First-principles data

formula & case & method & remark & result \\
\hline
OH/H-terminated Si(100)-(2×1) (one of each per dimer, all OH on the same side of the dimer row) & Cl atom (in ClMoO2; bonded to Mo) of the adsorbed product of the step O-H* + MoO2Cl2 → O-MoO2Cl* + HCl, surface coverage 0.85 nm⁻² & r2SCAN+rVV10 & the product may have lower forms & bond length Cl-Mo 2.29 Å; height above the adsorbate-free surface's top heavy atom 2.8 Å \\
a vacancy of Hf in free-standing monolayer 1T-HfS2 & - & dielectric-dependent range-separated hybrid r2SCAN & the same atoms are lower as another defect; such values missed their lab check & transition level above valence band (+2/0) 0.65 eV; transition level below conduction band (+2/0) 2.41 eV; transition level relative to the vacuum level (+2/0) -6.85 eV \\